Simulation summary

[ωB97M-V/SMD//B3LYP-D4 with no outer waters] aqueous [Ru(C10H12N2O8)(H2O)]⁻, octahedral, doublet, ligand bound by 2 amine N and 3 carboxyl O; ligand, in any protonation state: ethylenediaminetetraacetate: lowest Ru–O(carboxyl) Wiberg bond index = 0.39, largest Wiberg index of the Ru–O bonds to carboxyl donor atoms = 0.47, lowest Wiberg bond order from Ru to the ligand's amine N = 0.39, highest Wiberg bond order from Ru to the ligand's amine N = 0.44, ruthenium–water Wiberg bond order (WBO) = 0.29
[rev-vdW-DF2] Co(CH3C(O)CHC(CH2)O)(acac)2 adsorbed on Si-terminated CoSi2(111), acac: acetylacetonate (remark: some starts fell apart, so it may be short-lived): minimum Co-Co bond length between adsorbate and surface = 2.71 angstrom, minimum adsorbate–surface Co–Si distance = 2.81 angstrom, minimum adsorbate–surface C–Si distance = 2.00 angstrom, minimum adsorbate–surface O–Si distance = 1.74 angstrom, length of the longest C-C bond within the adsorbed species = 1.51 angstrom, maximum Co-O bond length within the adsorbate = 2.00 angstrom
[PBEsol ΔSCF on HSE06 geometries] a-Hf0.5Zr0.5O2 on a-SiO2, Si atom (bonded to 4 O at 1.58 to 1.64 Å; 5.3 Å into the amorphous SiO2 from the interface) in a stack (remark: atoms' shifts narrowly missed their lab check; one small model of the interface; the frozen core made Si's shifts 12% too large in test molecules): Si 2p CLS vs. mean BE inside a-SiO2 = 0.00 eV, Si 2p BE shift due to initial-state effects, relative to the average BE inside the a-SiO2 layer = 0.00 eV, electronic relaxation contribution to the Si 2p BE shift from the average over interior silicon atoms of the amorphous SiO2 = 0.00 eV
[transition-state theory on optB88-vdW//r²SCAN+rVV10] amorphous Si3N4, surface groups: 4.3 NH2/nm² + 4.3 NH/nm², reaction Mo(MeCp)(CO)2(NO) → Mo(MeCp)(CO)(NO)* + CO (Mo(MeCp)(CO)2(NO) = dicarbonyl(methylcyclopentadienyl)(nitrosyl)molybdenum) at a full inhibitor layer of acetylacetone (enol) (bound by Hacac + NH2* → C5H7O2* + NH3; 3.4 per nm²), less one molecule per cell,, 1.16 nm² cell, gas at 10 Pa (remark: not checked against measurements; an unconfirmed saddle; its edge-sharing tetrahedra may be unusually reactive; one patch of a glass that a learned potential made; the slab has a lower form; with estimated vibrations): base-10 logarithm of the unimolecular rate constant from the adsorbed state in s⁻¹ at 250 °C = -10.5